At the r2SCAN+rVV10 level, P63/mmc Re(10-10) on P21/c SrNb2O6(101) shows a shortest distance across of 1.96 Å and an interface dipole of 0.588 eV.
At the r2SCAN+rVV10 level, a Cu(111)/MgGeAs<sub>2</sub>(001) stack shows a shortest distance across of 2.30 Å and an interface dipole of 0.241 eV.
At the r2SCAN+rVV10 level, a Li(100)/CdUO<sub>4</sub>(010) stack shows a shortest distance across of 1.91 Å and an interface dipole of -1.85 eV.
According to r2SCAN+rVV10, Fm-3m Ir(111) on R-3m SrZrN2(10-14) has a shortest distance across of 2.10 Å and an interface dipole of 3.08 eV.
According to r2SCAN+rVV10, an AgAuF<sub>4</sub>(100)/SrBi<sub>2</sub>Ta<sub>2</sub>O<sub>9</sub>(100) stack has a shortest distance across of 2.37 Å and an interface dipole of -0.0714 eV.
According to r2SCAN+rVV10, a Pd<sub>2</sub>Si(11-21)/ZnTe(110) stack has a shortest distance across of 2.52 Å and an interface dipole of 0.518 eV.
According to r2SCAN+rVV10, Fm-3m NbN(100) on I4/mmm Rb2HgO2(001) has a shortest distance across of 3.13 Å and an interface dipole of 0.948 eV.
At the r2SCAN+rVV10 level, a hexagonal Si<sub>3</sub>N<sub>4</sub>(10-10)/Si(100) stack, fit 2 shows a shortest distance across of 1.82 Å.